Calculated properties

Crystal, Space group, System, Theory, Remark, Result
CuSbS2, "R3m, No. 160", at 8 GPa, r²SCAN, -, N(E) within ~0.2 eV of EF 0.545 states/eV per atom; mean Fermi velocity ⟨vF⟩ 5.175 10⁵ m/s
VS2, "P-3m1, No. 164", -, LDA, -, N(E) within ~0.2 eV of EF 0.681 states/eV per atom; mean Fermi velocity ⟨vF⟩ 3.451 10⁵ m/s
LaPd2Ge2, I4/mmm, +3% uniaxial strain along [100], SCAN, -, N(E) within ~0.2 eV of EF 0.506 states/eV per atom
CaCoO2, "P4/mmm, No. 123", -, LDA, -, N(E) within ~0.2 eV of EF 0.748 states/eV per atom; mean Fermi velocity ⟨vF⟩ 2.838 10⁵ m/s; spin polarization P close to the Fermi level -73.10 %; maximum site-projected spin moment 1.359 μ_B
LiMgPdSn-type CrFeCoGa, -, -, LDA, doubtful, N(E) within ~0.2 eV of EF 1.420 states/eV per atom; mean Fermi velocity ⟨vF⟩ 1.598 10⁵ m/s; spin polarization P close to the Fermi level -62.94 %
BaSrFeBiO6, F-43m, +1.2% biaxial strain in the (001) plane, PBEsol, not the ground state; doubtful, N(E) within ~0.2 eV of EF 0.121 states/eV per atom; spin polarization P close to the Fermi level -76.97 %
LuBi2FeO6, "R-3, No. 148", at 20 GPa, BLYP, -, N(E) within ~0.2 eV of EF 0.402 states/eV per atom; spin polarization P close to the Fermi level -99.79 %; maximum site-projected spin moment 0.887 μ_B
KPb2, "Fd-3m, No. 227", -, PBE+D3(BJ), doubtful, N(E) within ~0.2 eV of EF 0.833 states/eV per atom
MoReS2Te2, "P3m1, No. 156", "-4.5% biaxial strain in the (0001) plane, other dimensions held", optB88-vdW, -, N(E) within ~0.2 eV of EF 0.340 states/eV per atom
PdSe2, P63/mmc, -, PBEsol, -, N(E) within ~0.2 eV of EF 0.553 states/eV per atom
TiSnNbS6, P3m1, -2% uniaxial strain along [11-20], LDA, -, N(E) within ~0.2 eV of EF 0.294 states/eV per atom
Fe3CoMn3, Cm, -0.5% biaxial strain in the (100) plane, LDA, doubtful, N(E) within ~0.2 eV of EF 1.502 states/eV per atom
AuInTe2, P3m1, -, PBE+D3(BJ), -, N(E) within ~0.2 eV of EF 0.230 states/eV per atom
Cs2TaCl6, "Fm-3m, No. 225", -, RPBE, -, N(E) within ~0.2 eV of EF 1.066 states/eV per atom; VRH shear modulus G 4.02 GPa; polycrystalline Young's modulus (Hill) 10.47 GPa; second-order elastic constant C11 12.93 GPa; second-order elastic constant C12 6.88 GPa; second-order elastic constant C44 4.85 GPa
Sn3Ge2C, "P3m1, No. 156", "-3.6% biaxial strain in the (0001) plane, other dimensions held", PBEsol+SOC, -, N(E) within ~0.2 eV of EF 0.298 states/eV per atom
BaCu3O4, "Cmmm, No. 65", -, r2SCAN+D3(BJ), -, N(E) within ~0.2 eV of EF 0.376 states/eV per atom
NbMoN2, "Pmm2, No. 25", -, LDA, -, N(E) within ~0.2 eV of EF 0.392 states/eV per atom
CaSbCl, "Fmmm, No. 69", -, PBE, -, N(E) within ~0.2 eV of EF 0.157 states/eV per atom
In2Al2N3P, "Pmm2, No. 25", on the lattice of Ga2Al2N3P, PBE, -, N(E) within ~0.2 eV of EF 0.054 states/eV per atom
Fe3Pt2Pd3, P-4m2, -, r²SCAN, -, N(E) within ~0.2 eV of EF 0.700 states/eV per atom; spin polarization P close to the Fermi level -55.63 %; maximum site-projected spin moment 3.337 μ_B
β′-MgAg, -, -, PBE+D3, -, N(E) within ~0.2 eV of EF 0.280 states/eV per atom; mean Fermi velocity ⟨vF⟩ 13.55 10⁵ m/s
NbSi2O6, C222, -, LDA, -, N(E) within ~0.2 eV of EF 0.283 states/eV per atom
La2PdSi6, "Amm2, No. 38", -, PBE, -, N(E) within ~0.2 eV of EF 0.358 states/eV per atom
Hg3Li, "P63/mmc, No. 194", on the lattice of Hg3Ga, PBE, -, N(E) within ~0.2 eV of EF 0.309 states/eV per atom